DFT results

According to mBEEF, a neutral La vacancy (site 1 of 4) in La7Ir2Te2 (Imm2) (33-atom cell, from the pure elements) (remark: doubtful: it includes the strain energy of another functional's geometry) has a formation energy E$_f$ of 1.3 eV.
At the r2SCAN level, a (111) slab of Ni$_8$N (Fm$\bar{3}$m) (d$_{slab}$ = 16.4 Å) shows an avg. NN distance r$_{NN}$ of 1.993 angstrom, a film thickness (nucleus to nucleus) of 14.43 angstrom and a shortest interatomic distance d$_{min}$ of 1.834 angstrom.